Simulation summary

Q: What does ωB97M-V//ωB97X-D3(BJ) give for ClO⁺ formation from gas-phase ClO2 (e⁻ + ClO2 → ClO⁺ + O + 2e⁻) (remark: not checked against measurements)?
A: The thermochemical threshold energy at 0 K is 13.24 eV.

Task: estimate the HSE06 on HSE06+D3(BJ) geometries result for an O atom (bonded to 1 O at 1.46 Å and 2 Hf at 2.17 to 2.18 Å; 0.0 Å from the defect's centre; 1.8 Å into the amorphous HfO2 from the interface) at an O dangling bond (backed by two Hf) (charge +1; 1.8 Å into the amorphous HfO2 from the interface) in a stack of amorphous HfO2 on monolayer MoS2 (remark: one small model of the interface).
Answer: intrinsic-atomic-orbital (IAO) charge of O (ground state) -0.43 e

Task: estimate the ωB97M-V/SMD//B3LYP-D4 result for the Ge(SiH3)F2-H + CH3CO3H reaction in water (Ge-H bond oxidation, SiGe cluster model) (1 M etchant, +3 explicit H2O, multi-step oxidation) (remark: this method missed its lab check; probably too high, as this functional overestimates saddles with a long O-O bond; ωB97M-V's barriers for Ge and SiGe are far above those from measured etch rates).
Answer: gas-phase electronic part of the Gibbs energy barrier at 25 °C 119.8 kJ/mol, continuum solvation part of the Gibbs energy barrier at 25 °C -40.8 kJ/mol, zero-point part of the Gibbs energy barrier at 25 °C -1.3 kJ/mol, thermal enthalpy part of the Gibbs energy barrier at 25 °C 0.5 kJ/mol and entropic (-TΔS) part of the Gibbs energy barrier at 25 °C 53.2 kJ/mol

Task: estimate the r²SCAN+rVV10 result for a Si atom (in a molecule with no bond to the surface; bonded to N and 3 C) of intact adsorbed SiMe3(NEt2) on α-cristobalite SiO2(101) with 4.9 Q³ silanols/nm² (θ = 0.61 nm⁻²).
Answer: bond length Si-N 1.78 Å, shortest bond length Si-C 1.86 Å, longest bond length Si-C 1.87 Å and height above the adsorbate-free surface's top heavy atom 2.2 Å